Formula & Symmetry & Functional & Shear modulus [GPa] & Young's modulus [GPa] \\
\hline
In3TaS2 & R3m & r²SCAN+rVV10 & 15 & 41 \\
HfZrN2 & P4/mmm & r2SCAN & 163 & 409 \\